[DFT-PBEsol] cubic Cs2MnBr6 in Fm-3m: lowest optical phonon frequency at Γ (imaginary shown as negative) = 43.37 cm^-1
[PET-OMat-S (machine-learned potential)] Ta8NiPt3 in P422: formation enthalpy = -0.38 eV per atom
[SevenNet-0+D3(BJ) (machine-learned potential)] Zr2Sn3S10 in P-3m1, In substituting for Sn (site 2 of 2), 1 in 9: substitutional energy = 0.27 eV
[hybrid DFT (HSE06)] orthorhombic LuPd2Si (100) surface in Pnma, 10.7 Å film: N(E) within ~0.2 eV of E_F = 0.362 states/eV per atom
[DFT-PBEsol] WTiC2 in Pmm2, neutral Ti-on-W antisite, 32-atom cell: N(E) within ~0.4 eV of E_F = 0.747 states/eV per atom
[hybrid DFT (HSE06)] rhombohedral SrPd2In in R-3m, V_Pd^{0} center, 32-atom cell, from the pure elements (remark: doubtful: it includes the strain energy of another functional's geometry): ΔE_f = 1.32 eV
[DFT (r2SCAN)] monoclinic Zr5Ni2 in C2/c: mean atomic volume = 20.0 Å³ per atom
[DFT (r2SCAN)] Ce2Ru2Al, (010)-oriented film, about 10 Å thick, with Lu for the outermost Ce (remark: doubtful: the cells may differ in a second way, such as a distortion that only some of them made, so their differences needn't come from the stated change): WF = 3.09 eV
[MACE-MPA-0+D3(BJ) (machine-learned potential)] tetragonal copper zinc tin sulphide in I-4, Rh_Sn center, 1 in 4: substitutional energy = 1.34 eV
[hybrid DFT (HSE06)] cubic Zr4CoNi3Bi4 in P-43m: N(E) within ~0.4 eV of E_F = 0.427 states/eV per atom
[DFT-PBEsol] PtHg, (110) film, about 8 Å thick, with Mn for the outermost Hg: nearest-neighbor distance averaged over all atoms = 2.725 Å, thickness d from the bottommost to the topmost atom = 6.073 Å, first-neighbor distance from a substitutional site to the film's host atoms = 2.697 Å
[DFT (r2SCAN)] tetragonal LaYAl2 in P4/mmm: mean atomic volume = 25.5 Å³ per atom